First-principles data

SiI2OCH(CH2N(CH3)2)(CH3) adsorbed on Si-terminated NiSi2(111) | rev-vdW-DF2 | shortest bond from adsorbate N to surface Si 2.17 Å | shortest bond from adsorbate Si to surface Si 2.38 Å | C-C bond length within the adsorbate 1.52 Å | longest C-N bond length within the adsorbate 1.50 Å | C-O bond length within the adsorbate 1.44 Å | O-Si bond length within the adsorbate 1.66 Å
SiIN(C(CH3)(NCH3))(CH3) adsorbed on Si-terminated MnP-type RhSi(011) (axes b < a < c) | rev-vdW-DF2 | shortest bond from adsorbate N to surface Si 1.87 Å | shortest bond from adsorbate Si to surface Rh 2.29 Å | longest C-N bond length within the adsorbate 1.47 Å | C-C bond length within the adsorbate 1.50 Å | N-Si bond length within the adsorbate 1.83 Å | Si-I bond length within the adsorbate 2.59 Å
NH2 adsorbed on Si(100)-(2×1), with one NH2 and one H on each dimer, and every NH2 on the same side of the row, coverage 0.85 per nm², intact | r2SCAN+rVV10 (remark: at best metastable, as a reacted form is lower in r2SCAN+rVV10; a bond of the surface opens) | shortest bond from adsorbate N to surface Si 1.73 Å | largest change in N-H bond length on adsorption -0.016 Å
HNMe2 adsorbed on bare CoSi2(111), ending in a Si-Co-Si trilayer, coverage 0.91 per nm², intact | r2SCAN+rVV10 | shortest bond from adsorbate N to surface Si 1.98 Å | largest change in C-N bond length on adsorption 0.033 Å | largest change in C-H bond length on adsorption -0.012 Å | largest change in N-H bond length on adsorption 0.011 Å
SiBr$_{3}$N(CH$_{3}$)$_{2}$ adsorbed on the Si-terminated (112) surface of tetragonal WSi$_{2}$ | rev-vdW-DF2 | shortest bond from adsorbate N to surface Si 2.18 Å | C-N bond length within the adsorbate 1.50 Å | N-Si bond length within the adsorbate 1.81 Å | longest Si-Br bond length within the adsorbate 2.23 Å
NO on the Ni/Si-terminated NiSi(010) surface (b < a < c setting) | rev-vdW-DF2 | shortest bond from adsorbate N to surface Si 1.76 Å | shortest bond from adsorbate N to surface Ni 1.88 Å | shortest bond from adsorbate O to surface Si 1.70 Å | N-O bond length within the adsorbate 1.45 Å
(CH$_{3}$)$_{3}$CNH on Si-terminated hexagonal MoSi$_{2}$(10-11) | rev-vdW-DF2 | shortest bond from adsorbate N to surface Si 1.84 Å | shortest bond from adsorbate N to surface Mo 2.35 Å | longest C-C bond length within the adsorbate 1.54 Å | C-N bond length within the adsorbate 1.52 Å
N(CH3)2 adsorbed on Si-terminated IrSi(011) (axes b < a < c) | rev-vdW-DF2 | shortest bond from adsorbate N to surface Si 1.73 Å | longest C-H bond length within the adsorbate 1.11 Å | C-N bond length within the adsorbate 1.45 Å